r2SCAN+rVV10 predicts that a free-standing (001) slab of tetragonal (P42/nmc) ZrO2 with 6 cation layers (indexed on a 3.6 × 3.6 × 5.2 Å cell, with 4 H2O taken up on each face per 26 Å² cell) (remark: not checked against measurements; it may have no barrier to the lower form; only metastable) has a mean bond length in cation plane 1 from each surface, averaged over both sides of 2.163 Å, a mean bond length in cation plane 2 from each surface, averaged over both sides of 2.158 Å and a mean bond length in cation plane 3 from each surface, averaged over both sides of 2.159 Å. r2SCAN+rVV10 gives a Pca2_1 HfO2 (011) slab in vacuum (4 cation layers) (polar axis c, with 1 × (OH⁻ added on the positive face and H⁺ added on the negative face) per 37 Å² cell) (remark: not checked against measurements) an average bond length in cation layer 1 from the positive polar surface of 2.075 Å, an average bond length in cation layer 2 from the positive polar surface of 2.124 Å, an average bond length in cation layer 3 from the positive polar surface of 2.134 Å and an average bond length in cation layer 4 from the positive polar surface of 2.075 Å. r2SCAN+rVV10 gives a substrate-free Hf0.5Zr0.5O2 film 5 cation layers thick, cut parallel to the (101) plane of the non-polar Pbcn crystal (indexed on a 4.9 × 5.7 × 5.2 Å cell, Hf and Zr in alternate planes, bare) (remark: not checked against measurements; it may have no barrier to the lower form; only metastable) a mean metal–ligand bond distance ⟨d⟩ in metal layer 1 numbered from the termination with the higher vacuum level of 2.089 Å, a mean metal–ligand bond distance ⟨d⟩ in metal layer 2 numbered from the termination with the higher vacuum level of 2.111 Å, a mean metal–ligand bond distance ⟨d⟩ in metal layer 3 numbered from the termination with the higher vacuum level of 2.076 Å, a mean metal–ligand bond distance ⟨d⟩ in metal layer 4 numbered from the termination with the higher vacuum level of 2.102 Å and a mean metal–ligand bond distance ⟨d⟩ in metal layer 5 numbered from the termination with the higher vacuum level of 2.047 Å.